Computed values

bare W(110) versus amorphous TiO2 with 4.1 OH per nm², initial uptake of tetrakis(dimethylamido)hafnium after the inhibitor acetylacetone (enol) (100 Pa; a full layer wherever it stays), precursor at 10 Pa; transition-state theory on optB88-vdW//r²SCAN+rVV10 (no better than guessing on published processes) (remark: r2SCAN+rVV10 missed its lab check on sticking probabilities; first steps on ideal surfaces, not a film's selectivity; one patch of a glass that a learned potential made; this approach missed its lab check on selectivity; uptake on W(110) may be too high); log10 uptake rate on W(110) minus log10 uptake rate on TiO₂ at 150 °C -17.4